{"formula": "aqueous [SbF2(OH)2]⁻", "case": "seesaw, singlet", "xc": "B3LYP-D4/C-PCM with no outer waters", "length of the Sb–F bond [Å]": 2.124, "bond length R(Sb–OH) [Å]": 2.033}